(1 0 2)-oriented F7InSr2 surface (P2_1/c) by DFT-r2SCAN -> ionization potential (IP) 8.56 eV
(11-20)-oriented Al2Cd2O5 surface (R3m) by DFT-r2SCAN -> ionization potential (IP) 5.84 eV
(1 1 1)-oriented Ca2O4Zr surface (Pbam) by DFT-r2SCAN -> ionization potential (IP) 5.04 eV
(0 1 0)-oriented P2Sr surface (P2_1/c) by DFT-r2SCAN -> ionization potential (IP) 2.94 eV
(0001)-oriented NpO12Sc6 surface (R-3) by DFT-r2SCAN -> ionization potential (IP) 6.06 eV
(1 0 0)-oriented CuGaOS surface (P2_1/c) by DFT-r2SCAN -> ionization potential (IP) 4.50 eV
Bi4O7 (P-1), (110) surface by DFT-r2SCAN -> ionization potential (IP) 5.17 eV
(0001)-oriented MgMn3NiO8 surface (R-3m) by r²SCAN+U -> ionization potential (IP) 6.00 eV
VS3 (P21/m), (001) surface by r²SCAN+rVV10 -> ionization potential (IP) 5.21 eV
(11-20)-oriented CaO8Zn7 surface (P3m1) by DFT-r2SCAN -> ionization potential (IP) 5.55 eV
(11-20)-oriented Al4As4CdS surface (R3m) by r²SCAN+rVV10 -> ionization potential (IP) 5.70 eV
(1 0 0)-oriented O3Rb3Tl surface (P2_1/c) by DFT-r2SCAN -> ionization potential (IP) 2.89 eV
(1 1 2)-oriented ordered CdSe0.5S0.5 surface (P-4m2) by DFT-r2SCAN -> ionization potential (IP) 6.09 eV
MgCdTeS (P3m1), (11-20) surface by r²SCAN+rVV10 -> ionization potential (IP) 5.52 eV
copper(II) pyrovanadate (Cu2V2O7) (Fdd2), (1 1 0) slab by DFT-r2SCAN -> ionization potential (IP) 7.60 eV
(0 1 0)-oriented LiO4ScSi surface (Pnma) by DFT-r2SCAN -> ionization potential (IP) 6.75 eV
(1 1 2)-oriented scheelite lithium yttrium fluoride surface by DFT-r2SCAN -> ionization potential (IP) 8.89 eV
(0 0 1)-oriented BaMgO6Se2 surface (P2_1/c) by r²SCAN+rVV10 -> ionization potential (IP) 6.08 eV
(1 1 1)-oriented GaO6Sc3 surface (Ia-3) by DFT-r2SCAN -> ionization potential (IP) 6.48 eV
Ca3SiBr2 (Immm), (001) surface by r²SCAN+rVV10 -> ionization potential (IP) 2.36 eV
(1 1 0)-oriented B2BaGa2O7 surface (Cmcm) by DFT-r2SCAN -> ionization potential (IP) 6.57 eV
(2 1 0)-oriented AcGaO3 surface (Pm-3m) by DFT-r2SCAN -> ionization potential (IP) 5.43 eV
zirconium oxide (ZrO2) (P4_2/nmc), (1 0 1) slab by DFT-r2SCAN -> ionization potential (IP) 7.26 eV
(0 0 1)-oriented Hf2N4Th surface (Pnma) by DFT-r2SCAN -> ionization potential (IP) 4.28 eV